[DFT-LDA] Mn4HgPb (space group P-6m2), +1.2% biaxial strain in the (10-10) plane: magnetic moment = 0.0 μB per atom
[PBE+U] V2SO6 (space group P42/mnm, #136): magnetic moment = 0.2 μB per atom